{"compound": "AlMe3 adsorbed on bare Si(111), with adatoms and rest atoms (2×2)", "system": "molecular adsorbate, areal density 0.65 nm⁻²", "method": "r2SCAN+rVV10", "remark": "at best metastable, as a reacted form is lower in r2SCAN+rVV10", "shortest bond from adsorbate Al to surface Si [Å]": 2.62, "largest change in Al-C bond length on adsorption [Å]": 0.039}